Computed values

When an oxygen monovacancy in alpha-quartz SiO2 [No. 154] (charge +1, spin 1/2, about C1 symmetry, nucleus: O with 2 Si at 1.61 to 1.62 Å, 1.62 Å from the atom with the most spin, the 2nd highest in isotropic coupling's size of 3 such) is calculated with r2SCAN on HSE06 geometries (remark: this charge is never the stable one), the ¹⁷O CQ is -5.37 MHz and the ∫(ρ↑ − ρ↓) dV over the atom's Voronoi cell is 0.051 electrons.

We ran r2SCAN on HSE06 geometries on Cr on Hf's site in monoclinic HfO2 [P21/c] (charge 0, spin 1, about C1 symmetry, nucleus: O with 1 Cr at 2.06 Å and 3 Hf at 2.17 to 2.26 Å, 2.06 Å from the atom with the most spin) and found that its ¹⁷O CQ is -2.07 MHz and its ∫(ρ↑ − ρ↓) dV over the atom's Voronoi cell is -0.013 electrons.

When a nitrogen–nitrogen defect pair (N_O–N_O) in sapphire (Al2O3) (charge +2, spin 1, about C1 symmetry, nucleus: O with 4 Al at 1.85 to 2.01 Å, 3.24 Å from the atom with the most spin) is calculated with r2SCAN on HSE06 geometries, the ¹⁷O CQ is 2.13 MHz and the ∫(ρ↑ − ρ↓) dV over the atom's Voronoi cell is 0.031 electrons.